{"compound": "rutile TiO2", "method": "r2SCAN meta-GGA", "remark": "doubtful", "electron effective mass [m_e]": 0.89, "expt.": "TiO2 (anatase, I41/amd): electron mass 1 m_e (smallest effective mass, slightly oxygen-deficient)"}
{"compound": "Li5PO", "space_group": "F-43m", "method": "DFT (PBE)", "electron effective mass [m_e]": 0.13}
{"compound": "layered perovskite Sr2TiO4", "system": "+1% biaxial strain in the (110) plane", "method": "DFT (PBE)", "remark": "doubtful", "electron effective mass [m_e]": 0.64}
{"compound": "GaAl2As3", "space_group": "Imm2", "system": "-3.6% uniaxial strain along [100]", "method": "mBJ", "remark": "doubtful", "electron effective mass [m_e]": 0.38}
{"compound": "Ti2GeO6", "space_group": "C2", "method": "mBJ", "remark": "doubtful", "electron effective mass [m_e]": 2.18}
{"compound": "PbSrTi2O6", "space_group": "P-6m2", "method": "r2SCAN meta-GGA", "electron effective mass [m_e]": 0.92}
{"compound": "LiSbCr4O8", "space_group": "Imm2", "method": "DFT (PBE)", "electron effective mass [m_e]": 0.86}
{"compound": "GeSiO4", "space_group": "Cc", "method": "DFT (PBE)", "electron effective mass [m_e]": 0.57}
{"compound": "La2ScAlO6", "space_group": "C2/m", "system": "+1.5% biaxial strain in the (100) plane", "method": "DFT (PBEsol)", "electron effective mass [m_e]": 0.88}
{"compound": "SiAs2O7", "space_group": "P6_3/m", "method": "DFT-LDA", "electron effective mass [m_e]": 0.57}
{"compound": "KMgLaH6", "space_group": "P3m1", "method": "DFT (PBEsol)", "remark": "doubtful", "electron effective mass [m_e]": 0.82}
{"compound": "GaAlO3", "space_group": "Cm", "system": "-1.6% biaxial strain in the (001) plane", "method": "vdW-DF-C09", "electron effective mass [m_e]": 0.31}
{"compound": "In3GaSe3S", "space_group": "P3m1", "method": "PBE+D3(BJ)", "electron effective mass [m_e]": 0.09}
{"compound": "Al3PAs2", "space_group": "Imm2", "method": "PBEsol+SOC", "remark": "doubtful", "electron effective mass [m_e]": 0.31}
{"compound": "Sc2Ti2O7", "space_group": "Fd-3m", "method": "mBJ", "electron effective mass [m_e]": 1.24}
{"compound": "In2GaAlO6", "space_group": "R3", "system": "+2.25% uniaxial strain along [0001]", "method": "DFT (PBE)", "electron effective mass [m_e]": 0.21}
{"compound": "BiPF10", "space_group": "P-1", "method": "PBE+D3(BJ)", "electron effective mass [m_e]": 1.69}
{"compound": "Ba2HfTiO6", "space_group": "P4/mmm", "system": "at 8 GPa", "method": "r2SCAN meta-GGA", "electron effective mass [m_e]": 0.68}
{"compound": "Pb2ZrSnO6", "space_group": "Cm", "method": "mBJ", "electron effective mass [m_e]": 0.39}
{"compound": "HfZrO4", "space_group": "Pc", "system": "-1.6% biaxial strain in the (001) plane", "method": "r2SCAN meta-GGA", "remark": "doubtful", "electron effective mass [m_e]": 1.78}
{"compound": "InHF2", "space_group": "P4/mmm", "system": "-2.4% biaxial strain in the (001) plane", "method": "PBEsol+D3(BJ)", "electron effective mass [m_e]": 0.30}
{"compound": "Rb2TlBiCl6", "space_group": "Fm-3m", "method": "DFT (PBEsol)", "electron effective mass [m_e]": 0.27}
{"compound": "monoclinic ZrO2", "system": "+3.6% shear strain between [010] and [001]", "method": "DFT (PBE)", "remark": "doubtful: the differences between the cells may be largely numerical noise or rounding", "electron effective mass [m_e]": 1.72}
{"compound": "γ-CuBr", "space_group": "F-43m", "system": "+1% biaxial strain in the (111) plane", "method": "DFT (PBE)", "electron effective mass [m_e]": 0.12, "expt.": "unstrained CuBr (zinc blende, F-43m): electron mass 0.21 m_e"}